Compound; Symmetry; Case; Theory; Remark; Result
orthorhombic K₂PbBi₂; Ibam; -; HSE06; doubtful; calculated band gap 0.27 eV
cubic KSrBi; F4̄3m; -; r²SCAN; -; energy of formation -0.82 eV/atom
rhombohedral InAl₄PAs₄; R3m; biaxially strained by +3% in the (0001) plane, cell otherwise fixed; r²SCAN; -; "mean distance to the nearest neighbour 2.477 Å; shortest distance from Al to its first shell of neighbours 2.393 Å; longest distance from Al to its first shell of neighbours 2.529 Å"
monoclinic AsTe₂; C2/m; at the lattice parameters of SbTe₂; r²SCAN+D3(BJ); -; lowest optical phonon at the zone centre (negative if imaginary) -99.18 cm⁻¹
trigonal Cs₃AgMoWO₈; P3m1; -; HSE06; without LO-TO splitting; top optical phonon 961 cm-1
Si4GeSn3; Pmm2; -; SCAN+rVV10; -; calculated band gap 0.00 eV
Heusler VFe₂Ga; -; -; SCAN; -; volume 11.2 Å³/atom
monoclinic BiGaO₃; Cm; +2% (001) biaxial strain; AM05; -; "energy relative to the unstrained cell 6.159 meV/atom; mean in-plane stress, positive in tension 3.804 GPa"
rhombohedral SrSnTe₂; R3̄m; -; PET-MAD-S 1.6 (machine-learned potential); without LO-TO splitting; top optical phonon 137 cm-1
IrAgIn2; Pmmm; -; PET-MAD-S 1.6 (machine-learned potential); doubtful: it relaxed to a cell whose proportions differ from the given one's by over 8%; "shear modulus (Hill average) 22.59 GPa; Young's modulus (Hill average) 62.98 GPa; Poisson's ratio (Hill average) 0.394; longitudinal speed of sound in a polycrystal 3.271 km/s; transverse speed of sound in a polycrystal 1.369 km/s; elastic Debye temperature 175.1 K"
PNO; Cc; +3% biaxial strain in the (001) plane, other dimensions held; HSE06; -; calculated smallest direct gap 6.996 eV
orthorhombic ZnPd₂Al₄; Cmmm; -; r²SCAN; -; "density 5.900 g/cm³; mean distance to the nearest neighbour 2.581 Å; lattice constant a 6.178 Å; lattice constant b 8.446 Å; lattice constant c 4.166 Å; mean distance from the Zn site to its 12 nearest neighbours 2.748 Å"
orthorhombic Cs₂TlCl₃; Immm; -1.5% (001) biaxial strain; HSE06; -; "longest distance from Cs to its first shell of neighbours 3.550 Å; strain normal to the (001) plane 1.360 %"
trigonal Pt₂In₂Sn; P3̄m1; -; GGA-PBEsol; -; "density of states within about 0.2 eV of the Fermi level 0.293 states/eV per atom; Drude plasma energy (mean over directions) 4.688 eV; Drude plasma energy (in the basal plane) 5.312 eV; Drude plasma energy (along c) 3.083 eV; resistivity times mean free path, ρλ (mean over directions) 19.75 10⁻¹⁶ Ω m²; resistivity times mean free path, ρλ (in the basal plane) 15.64 10⁻¹⁶ Ω m²"
orthorhombic Na₂Au₂Se₃S; Amm2; -; r²SCAN; without LO-TO splitting; top optical phonon 311 cm-1
PtCoO₂ delafossite; -; biaxially strained by +3% in the (101̄0) plane, cell otherwise fixed; HSE06; -; "density of states within about 0.2 eV of the Fermi level 0.065 states/eV per atom; energy relative to the unstrained cell 37.66 meV/atom; mean in-plane stress, positive in tension 18.48 GPa"